Calculated properties

Crystal  Case  Functional  Remark  Result
gas-phase proton-transfer reaction InH(CH<sub>3</sub>)<sub>2</sub> + H<sub>2</sub> → InH<sub>2</sub>(CH<sub>3</sub>) + CH<sub>4</sub>  -  ωB97M-V//ωB97X-D3(BJ)  -  enthalpy of reaction at 298 K -38.3 kJ/mol; Gibbs free energy of reaction at 100 °C and 1 bar -43.7 kJ/mol; Gibbs free energy of reaction at 200 °C and 1 bar -45.0 kJ/mol; Gibbs free energy of reaction at 300 °C and 1 bar -46.1 kJ/mol; Gibbs free energy of reaction at 400 °C and 1 bar -47.0 kJ/mol
amorphous In-Zn oxide (In:Zn = 2:1)  O atom (bonded to 2 In and 2 Zn; 3.74 Å from the defect) at an O vacancy holding one H (charge -1; as H on metal; the missing O was bonded to 3 In; nearest metals In at 1.7 Å, In at 2.3 Å, In at 2.5 Å, In at 3.0 Å and In at 3.0 Å)  r²SCAN  not checked against measurements; a learned potential made the glass; the structure isn't a minimum in HSE06; it may ionize in a larger cell; metals trap two of the electrons, and in HSE06 such forms are almost never as stable as charge +1; without the cell's charged background, about 0.2 eV higher per unit of positive charge; with the core hole its sign may differ  initial-state O 1s binding energy relative to the average for oxygen in the defect-free film 0.09 eV; initial-state O 1s core-level shift (CLS) from the same atom's binding energy in the pristine structure -0.08 eV